a-Si3N4 with 4.3 NH2/nm² and 4.3 NH/nm², etch step (*N)2(*NH)Si(OH) + H2O(g) → (*N)2Si(OH)2···*NH2 (H2O adding across the Si-N back bond (to *NH)), initial Si coordination: O 1.64, N 1.71, N 1.79, N 1.86 Å, cell area 1.16 nm²; r2SCAN+rVV10 (remark: one patch of a glass that a learned potential made; one site of one small amorphous model; other bonds change too; the surface is metastable, as it has a lower form); Si-O distance at the transition state (a bond that the reaction forms): 1.98 Å; N-H distance at the transition state (a bond that the reaction forms): 1.27 Å; oxygen–hydrogen separation in the transition state for the bond that breaks: 1.24 Å; lower-bound value of the transition structure's imaginary frequency: 1187 cm^-1